First-principles data

GGA-PBEsol predicts that a single Ru adatom at a B step (with a triangular microfacet) of Cu(111) (remark: the same calculation in r2SCAN+rVV10 missed its lab check on barriers; the adatom is metastable, as it's lower once it enters or rearranges the surface) has a hopping activation energy on the upper side of the step, on the terrace of 0.050 eV, an energy barrier for hops parallel to the step, at its lower edge of 0.455 eV, a hopping barrier for interlayer transport down the step, measured from the upper-edge site of 0.917 eV, an ES barrier for descent by hopping, E_saddle(step) − E_saddle(terrace) of 0.867 eV, an Eex for descent of the step (from the upper edge) of 0.024 eV and a Schwoebel barrier for exchange at the step edge (descent saddle less terrace saddle) of -0.026 eV.
harmonic transition-state theory on optB88-vdW//rev-vdW-DF2 gives the reaction Ru(Me-amd)2(CO)2* + O* → Ru(Me-amd)(CO)2* + CH3NC(CH3)(O)NCH3* on Ru(10-15) (Me-amd: N,N'-dimethylacetamidinate) (remark: the same calculation in rev-vdW-DF2 missed its lab check on barriers; a much lower path may exist; only an estimate, as no saddle converged; further bonds break past the saddle) a log10 k_fwd (s⁻¹ per site, unit coverages) at 200 °C of -12.2, a log10 k_fwd (s⁻¹ per site, unit coverages) at 300 °C of -7.5, a log10 k_fwd (s⁻¹ per site, unit coverages) at 400 °C of -4.3 and a log10(k_rev/s⁻¹) at 300 °C, per site at unit coverages of -9.2.
RPBE//rev-vdW-DF2 predicts that SiH2Cl adsorbed on Si-terminated tetragonal MoSi2(112) precovered with 4.0 N(CH3)2 per nm² (surface cell area 1.24 nm²) (remark: the same calculation in rev-vdW-DF2 missed its lab check on clean surfaces) has a formation energy w.r.t. SiH4(g) + HCl(g) + H2(g) of -0.17 eV.
ωB97M-V with measured sublimation enthalpies and rev-vdW-DF2's formation energy of the solid gives the deposition of TiSi2(s) from TiBr4(g) and 2 SiH4(g), releasing 2 H2(g) and 4 HBr(g) (remark: this method missed its lab check) a ΔH_rxn(298 K) of 1.61 eV.
r2SCAN+rVV10 gives Sc-doped layered hexagonal AlN (41.7% of cation sites, layers held flat) (0% biaxial strain relative to the wurtzite phase's (0001) plane, one Al28Sc20N48 SQS cell) a cell volume divided by the number of cation sites of 21.25 Å3, a c/a ratio of 1.356 and a mean of the two in-plane normal stresses (positive in tension) of -23.0 GPa.
r²SCAN predicts that an O atom (neighbours Ga at 1.85 Å (which has 4 O), Ga at 1.98 Å (5 O), In at 2.13 Å (5 O); 3.13 Å from the defect) at an O vacancy (charge 0; the missing O was bonded to 4 In; nearest metals In at 1.9 Å, In at 2.1 Å, In at 2.2 Å, Ga at 3.3 Å and In at 3.6 Å) in non-crystalline In-Ga oxide of metal composition In:Ga = 1:2 (remark: such values missed their lab check; a learned potential made the glass) has a ¹⁷O quadrupolar coupling constant C_Q of 3.50 MHz and an electric-field-gradient (EFG) asymmetry η of 0.22.
PBE0-D3(BJ)//ωB97X-D3(BJ) predicts that the gas-phase dissociative electron attachment e⁻ + GaCl2(NSi2H6) → GaCl2 + NSi2H6⁻ (remark: not checked against measurements) has a thermodynamic energy threshold E_thr at 0 K of 0.90 eV.
r2SCAN-D4//ωB97X-D3(BJ) gives the gas-phase dissociative ionization e⁻ + HfF4(py) → HfF3(py) + F⁺ + 2 e⁻ (py: pyridine) (remark: not checked against measurements) a thermodynamic energy threshold E_thr at 0 K of 23.98 eV.
HISS gives a Ga vacancy near the interface of Al2O3 on GaN(0001) (6.1 Å into the GaN from interface 1, the Ga face, (0001), of GaN against Al2O3, at a site bonded to 4 N, Fermi level at the VBM of GaN, against α-Ga) (remark: one site in one model; the defect moves or rebonds away from this site; a hybrid's energy for a metal is a doubtful reference; not checked against measurements) an E_form(q = +4) of 4.56 eV, an E_form(q = +3) of 4.87 eV and an E_form(q = +2) of 6.37 eV.
r2SCAN+rVV10 predicts that the removal of one surface atom as Ir(g) on clean Ir(100) surface after uptake of 10.2 H atoms/nm² (1.18 nm² surface cell) (remark: not checked against measurements; an upper bound) has a lowest removal energy found among the sites, with any ligands supplied by the surface of 8.25 eV.
LAK on r2SCAN geometries gives an In atom (bonded to 6 O; 3.94 Å from the defect) at interstitial H (charge +1; as a hydroxyl; nearest metals Zn at 2.4 Å, In at 2.5 Å, Zn at 2.6 Å, In at 2.6 Å and In at 2.7 Å) in non-crystalline In-Zn oxide of metal composition In:Zn = 1:1 (remark: such values missed their lab check, which had only other elements; a learned potential made the glass) a ¹¹⁵In NQCC (C_Q) of 146 MHz.
LAK on r2SCAN geometries predicts that a Zn atom (bonded to 4 O; 3.89 Å from the defect) at an O vacancy (charge 0; the missing O was bonded to 1 In and 3 Zn; nearest metals Zn at 1.6 Å, Zn at 1.8 Å, In at 1.9 Å, Zn at 2.5 Å and Ga at 3.3 Å) in am-InGaZnO4 (remark: such values missed their lab check; a learned potential made the glass; the sign means little, as η is near 1) has a ⁶⁷Zn NQCC (C_Q) of -25.3 MHz.
transition-state theory on HSE06-D3(BJ)//r2SCAN+rVV10 predicts that the reaction O-[C3H7Cl2Si]* + Hf(NMe2)4 → O-Hf(NMe2)3* + [C3H7Cl2Si]NMe2* (Hf(NMe2)4 = tetrakis(dimethylamido)hafnium) at a full inhibitor layer of trichloro(propyl)silane (bound by Si(nPr)Cl3 + H* → SiC3H7Cl2* + HCl; 2.5 per nm²) on amorphous HfO2 with 6.7 OH per nm² (1.19 nm² cell, gas at 10 Pa) (remark: not checked against measurements; one patch of a glass that a learned potential made; with estimated vibrations) has a log k (base 10, k in s⁻¹) for the surface reaction from the adsorbed state at 250 °C of -19.1.
DFT-LDA gives rutile TiO2 with 1 Al for Ti and 1 Ta for Ti in 8 formula units (lowest arrangement found, (001) film at 0% biaxial strain, space group Cm, the ideal rutile cell's axes a ≤ b, single domain at 0 K and fixed strain) (remark: the same calculation in r2SCAN+rVV10 missed its lab check; the cell is polar, so this may be a frozen ferroelectric's response; undoped rutile TiO2 comes out much too soft) an average static permittivity ⟨εs⟩ of 105, a total (electronic + ionic) out-of-plane dielectric constant of 92.6, a total (electronic + ionic) dielectric constant along a of 112, a zero-frequency dielectric constant for E ∥ b of 112 and a static dielectric tensor component εcc of 92.6.
r²SCAN predicts that Ti self-diffusion in bulk hcp Ti (remark: this method missed its lab check) has a formation energy E_f of the Ti self-interstitial defect of 2.49 eV.
transition-state theory on optB88-vdW//r2SCAN+rVV10 gives the reaction OH* + BuSH → SBu* + H2O (BuSH = butanethiol) on Cu2O(100) with 5.6 bridging OH per nm² (a model of copper's native oxide) (1.43 nm² cell, gas at 10 Pa) (remark: r2SCAN+rVV10 missed its lab check on sticking probabilities) a log₁₀ of the net reaction rate per surface site (s⁻¹) at 150 °C, side reactions ignored of 1.5, a log₁₀ of the net reaction rate per surface site (s⁻¹) at 250 °C, side reactions ignored of 1.0, a log₁₀ of the net reaction rate per surface site (s⁻¹) at 350 °C, side reactions ignored of 0.8 and a log₁₀ of the net reaction rate per surface site (s⁻¹) at 450 °C, side reactions ignored of 0.6.